Computed values

| Crystal | Symmetry | Case | Functional | Remark | Substitution energy E_sub [eV] |
|---|---|---|---|---|---|
| zinc-blende AlP | F-43m, cubic | S_P, 1/27 substitution | PBEsol | doubtful: it includes the strain energy of another functional's geometry | 0.01 |
| niobium tin sulfide (NbSn₂S₆) | P-3m1, trigonal | Cl_S (site 1 of 3), 1/24 substitution | rVV10 | - | -0.33 |
| MoWSSe₃ | P3m1, trigonal | Br_Se (site 3 of 3), 1/12 substitution | PBE+D3(BJ) | - | 0.98 |
| indium gallium aluminum nitride (InGaAlN₃) | Cm, monoclinic | Ge_In (site 1 of 2), 1/6 substitution | PBE | - | 0.33 |
| W4SSe7 | P3m1 | V substituting for W (site 1 of 4), 1 in 12 | PBE | doubtful: it includes the strain energy of another functional's geometry | -0.33 |
| tantalum tin selenide (TaSnSe₄) | P2/m, monoclinic | Bi_Sn, 1/4 substitution | rev-vdW-DF2 | - | 0.15 |
| vaesite (NiS₂) | - | Sn_Ni, 1/8 substitution | revTPSS | doubtful: it includes the strain energy of another functional's geometry | 1.12 |
| yttrium scandium tantalum oxide (YScTa₂O₈) | P2, monoclinic | Zr_Sc, 1/4 substitution | r²SCAN | - | 1.91 |